Formula & System & Method & out-of-plane distance between the outermost atoms [Å] & Average nearest-neighbor outward relaxation at the defect site [Å] & Maximum atomic displacement in the host lattice [Å] \\
\hline
BiSbSeTe$_2$ & neutral Sb-on-Bi antisite defect (Sb$_\text{Bi}$) (next to 3 Se and 3 Te) in a sheet, supercell size: 20 atoms & DFT-PBE & 7.343 & -0.066 & 0.111 \\